According to TASK, interstitial H near the interface of SiO2 on the polar faces of 4H-SiC (model 3) (5.0 Å into the 4H-SiC from interface 1, the Si face, (0001), of 4H-SiC against SiO2, bonded to 1 C + 1 Si at charge +1, bonded to 4 Si at charge -1) (remark: one site in one model; its depth differs with its charge; the same calculation in HSE06 missed its lab check) has a thermodynamic transition level ε(+1/-1) relative to the 4H-SiC valence band maximum of 1.56 eV.